{"formula": "MoNi9Ge2", "sg": "P4/mmm", "xc": "r2SCAN", "unscreened plasma energy of free electrons [eV]": 2.58, "least unscreened plasma energy over polarisations [eV]": 1.79, "lowest plasmon [eV]": 17.70, "plasmonic quality −ε1/ε2 at 633 nm": 0.27, "sunlight absorbed by an opaque piece [%]": 35, "daylight through a 10 nm film [%]": 15}
{"formula": "Al3Ga2La3", "sg": "Cmcm", "xc": "r2SCAN", "unscreened plasma energy of free electrons [eV]": 2.32, "least unscreened plasma energy over polarisations [eV]": 1.80, "lowest plasmon [eV]": 12.62, "sunlight absorbed by an opaque piece [%]": 47, "daylight through a 10 nm film [%]": 27, "width of hyperbolic range [eV]": 0.00}
{"formula": "C8H4Cl2S8", "sg": "C2/m", "xc": "r²SCAN+rVV10", "unscreened plasma energy of free electrons [eV]": 0.68, "least unscreened plasma energy over polarisations [eV]": 0.37, "lowest plasmon [eV]": 1.63, "width of clear window above plasmon [eV]": 0.00, "sunlight absorbed by an opaque piece [%]": 81, "daylight through a 10 nm film [%]": 93}
{"formula": "Ni2AuTe3", "sg": "P-3m1", "xc": "r2SCAN", "unscreened plasma energy of free electrons [eV]": 3.15, "least unscreened plasma energy over polarisations [eV]": 2.73, "lowest plasmon [eV]": 17.12, "plasmonic quality −ε1/ε2 at 633 nm": 0.28, "sunlight absorbed by an opaque piece [%]": 39, "daylight through a 10 nm film [%]": 21}
{"formula": "Pu2Br4F", "sg": "R-3m", "xc": "r²SCAN+U", "unscreened plasma energy of free electrons [eV]": 0.34, "lowest plasmon [eV]": 0.26, "interband onset [eV]": 2.65, "width of clear window above plasmon [eV]": 2.40, "sunlight absorbed by an opaque piece [%]": 87, "daylight through a 10 nm film [%]": 92}
{"formula": "Pd3Cu3Al2", "sg": "Pmmm", "xc": "r2SCAN", "unscreened plasma energy of free electrons [eV]": 5.31, "least unscreened plasma energy over polarisations [eV]": 4.30, "lowest plasmon [eV]": 14.00, "plasmonic quality −ε1/ε2 at 633 nm": 0.53, "sunlight absorbed by an opaque piece [%]": 33, "daylight through a 10 nm film [%]": 28}
{"formula": "RuNi3B2", "sg": "C2/m", "xc": "r2SCAN", "unscreened plasma energy of free electrons [eV]": 2.89, "least unscreened plasma energy over polarisations [eV]": 2.19, "plasmonic quality −ε1/ε2 at 633 nm": 0.37, "sunlight absorbed by an opaque piece [%]": 39, "daylight through a 10 nm film [%]": 29, "width of hyperbolic range [eV]": 0.00}
{"formula": "PtRuWV", "sg": "Pmmm", "xc": "r2SCAN", "unscreened plasma energy of free electrons [eV]": 6.67, "least unscreened plasma energy over polarisations [eV]": 6.49, "lowest plasmon [eV]": 13.33, "plasmonic quality −ε1/ε2 at 633 nm": 0.03, "sunlight absorbed by an opaque piece [%]": 35, "daylight through a 10 nm film [%]": 12}
{"formula": "AlPdIrMg", "sg": "F-43m", "xc": "r2SCAN", "unscreened plasma energy of free electrons [eV]": 6.17, "lowest plasmon [eV]": 18.53, "plasmonic quality −ε1/ε2 at 633 nm": 0.68, "sunlight absorbed by an opaque piece [%]": 34, "daylight through a 10 nm film [%]": 34, "mean interband ε2 from 800 to 2500 nm": 30}
{"formula": "ZnTaTi2", "sg": "P4/mmm", "xc": "r2SCAN", "unscreened plasma energy of free electrons [eV]": 3.92, "least unscreened plasma energy over polarisations [eV]": 3.67, "lowest plasmon [eV]": 6.88, "sunlight absorbed by an opaque piece [%]": 39, "daylight through a 10 nm film [%]": 20, "width of hyperbolic range [eV]": 0.00}
{"formula": "ZrScGe", "sg": "I4/mmm", "xc": "r2SCAN", "unscreened plasma energy of free electrons [eV]": 2.82, "least unscreened plasma energy over polarisations [eV]": 2.10, "lowest plasmon [eV]": 16.07, "sunlight absorbed by an opaque piece [%]": 49, "daylight through a 10 nm film [%]": 22, "width of hyperbolic range [eV]": 0.00}
{"formula": "Sn3Pd4Ca2As", "sg": "P-4m2", "xc": "r2SCAN", "unscreened plasma energy of free electrons [eV]": 4.68, "least unscreened plasma energy over polarisations [eV]": 2.87, "lowest plasmon [eV]": 11.72, "plasmonic quality −ε1/ε2 at 633 nm": 1.0, "sunlight absorbed by an opaque piece [%]": 33, "daylight through a 10 nm film [%]": 47}
{"formula": "W3Ru3Ir2", "sg": "Pmmm", "xc": "r2SCAN", "unscreened plasma energy of free electrons [eV]": 5.86, "least unscreened plasma energy over polarisations [eV]": 5.23, "sunlight absorbed by an opaque piece [%]": 32, "daylight through a 10 nm film [%]": 11, "width of hyperbolic range [eV]": 0.00, "mean interband ε2 from 800 to 2500 nm": 63}
{"formula": "CrTiGe", "sg": "I4/mmm", "xc": "r2SCAN", "unscreened plasma energy of free electrons [eV]": 3.25, "least unscreened plasma energy over polarisations [eV]": 2.49, "lowest plasmon [eV]": 18.29, "plasmonic quality −ε1/ε2 at 633 nm": 0.05, "sunlight absorbed by an opaque piece [%]": 45, "daylight through a 10 nm film [%]": 26}
{"formula": "Sc6CuSe3S2", "sg": "C2/m", "xc": "r2SCAN", "unscreened plasma energy of free electrons [eV]": 2.53, "least unscreened plasma energy over polarisations [eV]": 2.46, "lowest plasmon [eV]": 18.31, "plasmonic quality −ε1/ε2 at 633 nm": 0.16, "sunlight absorbed by an opaque piece [%]": 53, "daylight through a 10 nm film [%]": 53}
{"formula": "ordered RhGa0.5Al0.5", "sg": "P4/mmm", "xc": "r2SCAN", "unscreened plasma energy of free electrons [eV]": 5.00, "lowest plasmon [eV]": 19.92, "sunlight absorbed by an opaque piece [%]": 49, "daylight through a 10 nm film [%]": 33, "width of hyperbolic range [eV]": 0.00, "mean interband ε2 from 800 to 2500 nm": 17}